DFT-r2SCAN predicts that an O atom (bonded to 1 In and 3 Zn; 3.81 Å from the defect) at two interstitial H from a split H2 (charge 0; as one H on metal and a hydroxyl; the metals nearest to either H are In at 1.9 Å, Zn at 2.4 Å, Zn at 2.4 Å, Zn at 2.5 Å and Zn at 2.5 Å) in amorphous indium gallium zinc oxide with an atomic ratio of In:Ga:Zn = 2:1:2 (remark: not checked against measurements; a learned potential made the glass; with the core hole its sign may differ) has an initial-state contribution to the O 1s binding energy shift from the average over O atoms in the defect-free film of 0.04 eV and an initial-state ΔBE(O 1s) vs. the same atom without the defect of 0.04 eV.

DFT-r2SCAN gives an O atom (neighbours Ga at 1.85 Å (which has 4 O), In at 2.10 Å (5 O), In at 2.30 Å (5 O); 2.93 Å from the defect) at an O vacancy holding one H (charge -1; as H on metal; the missing O was bonded to 2 In and 2 Ga; nearest metals In at 1.9 Å, Ga at 2.1 Å, In at 2.2 Å, Ga at 2.3 Å and Ga at 3.4 Å) in amorphous In-Ga mixed oxide with a molar In-to-Ga ratio of 2:1 (remark: not checked against measurements; a learned potential made the glass; it may ionize in a larger cell; metals trap two of the electrons, and in HSE06 such forms are almost never as stable as charge +1; includes a lasting rearrangement of the glass; without the cell's charged background, about 0.2 eV higher per unit of positive charge; with the core hole its sign may differ) an initial-state contribution to the O 1s binding energy shift from the average over O atoms in the defect-free film of -0.58 eV and an initial-state ΔBE(O 1s) vs. the same atom without the defect of -0.51 eV.

DFT-r2SCAN gives an O atom (bonded to 2 In and 1 Ga; 3.43 Å from the defect) at an O vacancy holding one H (charge -1; as H on metal; the missing O was bonded to 2 In and 2 Ga; nearest metals In at 1.8 Å, Ga at 2.0 Å, In at 2.1 Å, Ga at 2.5 Å and Ga at 3.7 Å) in amorphous In-Ga mixed oxide with a molar In-to-Ga ratio of 1:2 (remark: not checked against measurements; a learned potential made the glass; metals trap two of the electrons, and in HSE06 such forms are almost never as stable as charge +1; without the cell's charged background, about 0.2 eV higher per unit of positive charge; with the core hole its sign may differ) an initial-state contribution to the O 1s binding energy shift from the average over O atoms in the defect-free film of 0.24 eV and an initial-state ΔBE(O 1s) vs. the same atom without the defect of -0.04 eV.

DFT-r2SCAN predicts that an O atom (neighbours Ga at 1.91 Å (which has 5 O), Zn at 2.12 Å (4 O), In at 2.12 Å (5 O), In at 2.37 Å (6 O); 2.41 Å from the defect) at an O vacancy (charge +2; the missing O was bonded to 2 Ga and 1 Zn; nearest metals Ga at 1.9 Å, Zn at 2.1 Å, Ga at 2.6 Å, Ga at 3.4 Å and Ga at 3.4 Å) in amorphous indium gallium zinc oxide with an atomic ratio of In:Ga:Zn = 1:4:1 (remark: not checked against measurements; a learned potential made the glass; includes a lasting rearrangement of the glass; without the cell's charged background, about 0.2 eV higher per unit of positive charge; with the core hole its sign may differ) has an initial-state contribution to the O 1s binding energy shift from the average over O atoms in the defect-free film of 0.18 eV and an initial-state ΔBE(O 1s) vs. the same atom without the defect of 0.73 eV.

DFT-r2SCAN predicts that an O atom (bonded to 3 In and 1 Ga; 3.01 Å from the defect) at interstitial H (charge +1; as a hydroxyl; nearest metals In at 2.6 Å, In at 2.6 Å, Ga at 2.6 Å, Ga at 2.7 Å and In at 3.0 Å) in amorphous In-Ga-Zn oxide (In:Ga:Zn = 3:2:1) (remark: not checked against measurements; a learned potential made the glass; without the cell's charged background, about 0.2 eV higher per unit of positive charge; with the core hole its sign may differ) has an initial-state contribution to the O 1s binding energy shift from the average over O atoms in the defect-free film of -0.29 eV and an initial-state ΔBE(O 1s) vs. the same atom without the defect of 0.34 eV.

DFT-r2SCAN gives an O atom (bonded to 1 Ga and 3 Zn; 3.95 Å from the defect) at interstitial H (charge +1; as a hydroxyl; nearest metals Zn at 2.4 Å, Zn at 2.5 Å, Ga at 2.6 Å, Zn at 2.7 Å and Ga at 3.0 Å) in amorphous Ga-Zn mixed oxide with a molar Ga-to-Zn ratio of 2:1 (remark: not checked against measurements; a learned potential made the glass; includes a lasting rearrangement of the glass; without the cell's charged background, about 0.2 eV higher per unit of positive charge; with the core hole its sign may differ) an initial-state contribution to the O 1s binding energy shift from the average over O atoms in the defect-free film of 0.52 eV and an initial-state ΔBE(O 1s) vs. the same atom without the defect of 0.38 eV.

DFT-r2SCAN gives an O atom (of a hydroxyl; neighbours Ga at 1.88 Å (which has 5 O), Zn at 2.02 Å (4 O); H at 0.994 Å; 0.99 Å from the defect) at interstitial H (charge +1; as a hydroxyl; nearest metals Zn at 2.2 Å, Ga at 2.3 Å, Zn at 2.4 Å, Zn at 2.6 Å and Ga at 2.6 Å) in amorphous Ga-Zn oxide (Ga:Zn = 1:1) (remark: not checked against measurements; a learned potential made the glass; without the cell's charged background, about 0.2 eV higher per unit of positive charge; with the core hole its sign may differ) an initial-state contribution to the O 1s binding energy shift from the average over O atoms in the defect-free film of 0.24 eV and an initial-state ΔBE(O 1s) vs. the same atom without the defect of 0.91 eV.

DFT-r2SCAN predicts that an O atom (bonded to 2 In and 1 Zn; 2.70 Å from the defect) at an O vacancy holding two H (charge 0; as two H on metals; the missing O was bonded to 2 In and 2 Zn; nearest metals Zn at 2.0 Å, In at 2.1 Å, Zn at 2.5 Å, In at 2.7 Å and In at 3.4 Å) in amorphous In-Zn mixed oxide with a molar In-to-Zn ratio of 1:1 (remark: not checked against measurements; a learned potential made the glass; the structure isn't a minimum in HSE06; with the core hole its sign may differ) has an initial-state contribution to the O 1s binding energy shift from the average over O atoms in the defect-free film of -0.52 eV and an initial-state ΔBE(O 1s) vs. the same atom without the defect of -0.16 eV.

DFT-r2SCAN gives an O atom (bonded to 4 Zn; 3.70 Å from the defect) at an O vacancy holding one H (charge +1; as H on metal; the missing O was bonded to 1 Ga and 2 Zn; nearest metals Zn at 1.7 Å, Zn at 1.8 Å, Ga at 2.9 Å, Zn at 3.0 Å and Zn at 3.5 Å) in amorphous Ga-Zn mixed oxide with a molar Ga-to-Zn ratio of 1:5 (remark: not checked against measurements; a learned potential made the glass; without the cell's charged background, about 0.2 eV higher per unit of positive charge; with the core hole its sign may differ) an initial-state contribution to the O 1s binding energy shift from the average over O atoms in the defect-free film of 0.19 eV and an initial-state ΔBE(O 1s) vs. the same atom without the defect of -0.15 eV.

DFT-r2SCAN gives an O atom (bonded to 2 In and 1 Ga; 2.70 Å from the defect) at an O vacancy (charge 0; the missing O was bonded to 3 In and 1 Ga; nearest metals Ga at 1.6 Å, In at 2.1 Å, In at 2.6 Å, In at 2.6 Å and Ga at 3.6 Å) in amorphous In-Ga mixed oxide with a molar In-to-Ga ratio of 1:1 (remark: not checked against measurements; a learned potential made the glass; with the core hole its sign may differ) an initial-state contribution to the O 1s binding energy shift from the average over O atoms in the defect-free film of 0.01 eV and an initial-state ΔBE(O 1s) vs. the same atom without the defect of 0.27 eV.

DFT-r2SCAN gives an O atom (bonded to 4 In; 2.97 Å from the defect) at interstitial H (charge -1; as a hydroxyl; nearest metals Zn at 2.5 Å, In at 2.6 Å, In at 2.6 Å, Ga at 2.6 Å and In at 2.9 Å) in amorphous indium gallium zinc oxide with an atomic ratio of In:Ga:Zn = 3:1:1 (remark: not checked against measurements; a learned potential made the glass; metals trap two of the electrons, and in HSE06 such forms are almost never as stable as charge +1; includes a lasting rearrangement of the glass; without the cell's charged background, about 0.2 eV higher per unit of positive charge; with the core hole its sign may differ) an initial-state contribution to the O 1s binding energy shift from the average over O atoms in the defect-free film of 0.06 eV and an initial-state ΔBE(O 1s) vs. the same atom without the defect of -0.06 eV.

DFT-r2SCAN gives an O atom (bonded to 3 Ga; 2.66 Å from the defect) at interstitial H (charge -1; as a hydroxyl; nearest metals Ga at 2.3 Å, Ga at 2.5 Å, Ga at 2.7 Å, Ga at 2.8 Å and Ga at 3.0 Å) in amorphous-phase Ga₂O₃ (remark: not checked against measurements; a learned potential made the glass; metals trap two of the electrons; includes a lasting rearrangement of the glass; without the cell's charged background, about 0.2 eV higher per unit of positive charge; with the core hole its sign may differ) an initial-state contribution to the O 1s binding energy shift from the average over O atoms in the defect-free film of -0.10 eV and an initial-state ΔBE(O 1s) vs. the same atom without the defect of -0.05 eV.